crystal	case	theory	remark	result
amorphous HfO₂/amorphous InGa₃Zn₂O₈ heterostructure	O atom (bonded to 1 Ga at 1.86 Å, 1 Zn at 1.99 Å and 2 In at 2.32 to 2.37 Å; 3.1 Å from the defect's centre; 3.1 Å into the amorphous InGa3Zn2O8 from the interface) at C on O's site with added H (charge +3; 0.7 Å into the amorphous InGa3Zn2O8 from the interface) in a stack	HSE06 ΔSCF	atoms' shifts narrowly missed their lab check; one small model of the interface; includes a wider rearrangement of the stack; atoms move off their sites; a lower structure may be missing	O 1s core-level shift (CLS) referenced to the same atom in the defect-free cell 0.47 eV
amorphous ternary oxide containing indium and gallium in a mole ratio of 3 to 1	O atom (of a hydroxyl; neighbours In at 2.14 Å (which has 6 O), In at 2.25 Å (6 O), In at 2.27 Å (6 O); H at 0.995 Å; 0.99 Å from the defect) at an O vacancy holding two H (charge +2; as one H on metal and a hydroxyl; the missing O was bonded to 1 In and 2 Ga; nearest metals In at 1.8 Å, Ga at 1.8 Å, Ga at 2.7 Å, Ga at 2.9 Å and Ga at 3.5 Å)	HSE06 ΔSCF on r2SCAN geometries	a learned potential made the glass; without the cell's charged background, about 0.2 eV higher per unit of positive charge	O 1s chemical shift in binding energy, referenced to the average of all O sites in the defect-free film 1.35 eV
amorphous ternary oxide containing gallium and zinc in a mole ratio of 2 to 1	O atom (neighbours Ga at 1.87 Å (which has 5 O), Zn at 1.87 Å (3 O), Zn at 1.93 Å (4 O)), melt-quench model no. 2, without defects	r2SCAN ΔSCF	not checked against measurements; a learned potential made the glass	O 1s chemical shift in binding energy, referenced to the average of all O sites in the defect-free film -0.50 eV
amorphous InGaZnO₄ generated with a cooling rate of 270 K/ps	O atom (neighbours Ga at 1.84 Å (which has 4 O), Ga at 1.92 Å (4 O), In at 2.24 Å (5 O), In at 2.46 Å (6 O); 3.13 Å from the defect) at an O vacancy (charge +2; the missing O was bonded to 1 In, 1 Ga and 1 Zn; nearest metals Zn at 1.7 Å, In at 2.1 Å, Ga at 2.9 Å, Zn at 3.2 Å and Zn at 3.5 Å)	LAK ΔSCF on r2SCAN geometries	not checked against measurements; a learned potential made the glass; includes a lasting rearrangement of the glass; without the cell's charged background, about 0.2 eV higher per unit of positive charge	O 1s chemical shift in binding energy, referenced to the average of all O sites in the defect-free film 1.06 eV
amorphous 2:1:1 indium-gallium-zinc oxide	O atom (neighbours Ga at 1.86 Å (which has 4 O), Zn at 2.04 Å (5 O), In at 2.18 Å (6 O), In at 2.46 Å (6 O)), melt-quench model no. 7, without defects	r2SCAN ΔSCF	not checked against measurements; a learned potential made the glass	O 1s chemical shift in binding energy, referenced to the average of all O sites in the defect-free film -0.34 eV
amorphous 1:1:2 indium-gallium-zinc oxide	O atom (neighbours Zn at 1.92 Å (which has 4 O), Zn at 2.01 Å (3 O), Zn at 2.07 Å (4 O), Zn at 2.13 Å (4 O); 2.49 Å from the defect) at an O vacancy (charge 0; the missing O was bonded to 1 In and 3 Zn; nearest metals In at 1.6 Å, Zn at 1.8 Å, Zn at 2.3 Å, Zn at 2.4 Å and Ga at 3.6 Å)	HSE06 ΔSCF on r2SCAN geometries	not checked against measurements; a learned potential made the glass	O 1s chemical shift in binding energy, referenced to the average of all O sites in the defect-free film 0.46 eV
amorphous ternary oxide containing indium and zinc in a mole ratio of 1 to 1	O atom (of a hydroxyl; neighbours Zn at 2.02 Å (which has 4 O), In at 2.21 Å (6 O), Zn at 2.27 Å (5 O); H at 0.990 Å; 0.99 Å from the defect) at interstitial H (charge +1; as a hydroxyl; nearest metals Zn at 2.4 Å, In at 2.5 Å, Zn at 2.6 Å, In at 2.6 Å and In at 2.7 Å)	r2SCAN ΔSCF	a learned potential made the glass; without the cell's charged background, about 0.2 eV higher per unit of positive charge	O 1s chemical shift in binding energy, referenced to the average of all O sites in the defect-free film 1.19 eV
amorphous Al2O3 with 7.2 OH per nm²	O atom (in CO2; bonded to C, and to Al of the surface) of reacted CO2 (turned into CHO3 (with OH from the slab, on Al)), coverage 0.90 per nm²	HSE06 ΔSCF on r2SCAN+rVV10 geometries	not checked against measurements; one small patch, and a learned potential made the glass; the surface is metastable, as it has a lower form; other products may be lower	O 1s core-level shift (CLS) from the line of O bound to C in gas-phase CO₂ -3.72 eV
amorphous In-Ga-Zn oxide (In:Ga:Zn = 1:1:4)	O atom (neighbours Zn at 1.94 Å (which has 5 O), Zn at 2.02 Å (4 O), In at 2.08 Å (5 O), Zn at 2.19 Å (4 O); 2.21 Å from the defect) at an O vacancy holding one H (charge -1; as H on metal; the missing O was bonded to 1 In and 3 Zn; nearest metals Ga at 1.5 Å, In at 1.8 Å, Zn at 2.5 Å, Zn at 2.6 Å and Zn at 3.3 Å)	HSE06 ΔSCF on r2SCAN geometries	not checked against measurements; a learned potential made the glass; metals trap two of the electrons, and in HSE06 such forms are almost never as stable as charge +1; without the cell's charged background, about 0.2 eV higher per unit of positive charge	O 1s chemical shift in binding energy, referenced to the average of all O sites in the defect-free film -1.47 eV
monoclinic HfO2(010) between TiN(001) electrodes with 7.5 more O per nm²	O atom (bonded to 3 Hf at 2.00 to 2.12 Å; 4.4 Å into the monoclinic HfO2(010) from the electrode's outer plane) in a stack	LAK ΔSCF on r2SCAN geometries	atoms' shifts narrowly missed their lab check; one small model of the interface; the shift's zero is unsure by a few tenths of an eV	O 1s binding energy shift relative to the average in monoclinic HfO₂(010) at 3 to 5.5 Å from the metal -0.28 eV
Mo(110)/a-Al₂O₃/Mo(110) MIM structure with 6.2 added oxygen atoms per nm²	O atom (bonded to 3 Al at 1.73 to 1.95 Å; 3.4 Å into the amorphous Al2O3 from the electrode's outer plane) in a stack	LAK ΔSCF on r2SCAN geometries	atoms' shifts narrowly missed their lab check; one small model of the interface; the stack has a lower, rebuilt form; the shift's zero is unsure by a few tenths of an eV	E_B − ⟨E_B⟩ for O 1s (average taken in amorphous Al₂O₃, 3–5.5 Å from the metal) -0.43 eV
amorphous ternary oxide containing indium and gallium in a mole ratio of 2 to 1	O atom (neighbours In at 2.08 Å (which has 5 O), In at 2.15 Å (5 O), In at 2.15 Å (5 O), In at 2.42 Å (6 O)), melt-quench model no. 1, without defects	HSE06 ΔSCF on r2SCAN geometries	not checked against measurements; a learned potential made the glass	O 1s chemical shift in binding energy, referenced to the average of all O sites in the defect-free film -0.23 eV
α-cristobalite SiO₂(101) with OSiMe3 and OH coverages of 2.4 and 2.4 nm⁻²	O atom (in O3; bonded to 2 O) of reacted O3 (turned into CH3O3 (with CH3 from the slab, on Si)), adsorption density 0.61 nm⁻²	PBEsol ΔSCF on r2SCAN+rVV10 geometries	not checked against measurements; one of several forms of this termination; other products may be lower; less sure, as electrons probably drifted into a level that the hole pulls down	O 1s BE shift (reference: O attached to O in O₃ vapor) -1.94 eV
0.25 ML O(fcc)/Ir(111)-(2×2)	O atom (bonded to C and Si, and to Ir of the surface) of intact adsorbed SiMe3(OMe), adsorption density 0.98 nm⁻²	PBEsol ΔSCF on r2SCAN+rVV10 geometries	not checked against measurements; a bond of the surface opens	core-level O 1s binding-energy shift (relative to O bonded to C and Si in gaseous SiMe3(OMe), after adding the adsorbate-free surface's work function) -0.16 eV
Mo(110) slab with a p(2×1) array of O adatoms in threefold-coordinated hollows (½ monolayer)	O atom (bonded to Ru, and to 3 Mo of the surface; one of 3 alike) of intact adsorbed RuO4, adsorption density 0.89 nm⁻²	PBEsol ΔSCF on r2SCAN+rVV10 geometries	not checked against measurements; partly dissociated, with a bond stretched by over 18%; at best metastable, as a reacted form is lower; a bond of the surface opens	O 1s binding energy shift relative to O bonded to Ru in gas-phase RuO₄ (work function of the adsorbate-free surface added) -3.36 eV
TiN(001)/a-SiO₂/TiN(001) stack with 1.7 extra O atoms per nm²	O atom (bonded to 1 Si at 1.63 Å and 1 Ti at 1.89 Å with an angle of 103°; 3.0 Å from the defect's centre; 2.1 Å into the amorphous SiO2 from the electrode's outer plane) at C on O's site (2.7 Å into the amorphous SiO2 from the electrode's outer plane) in a stack	r2SCAN ΔSCF	atoms' shifts narrowly missed their lab check; one small model of the interface; atoms move off their sites; the shift's zero is unsure by a few tenths of an eV	O 1s CLS vs. the mean BE 3–5.5 Å from the metal in defect-free a-SiO₂ -2.36 eV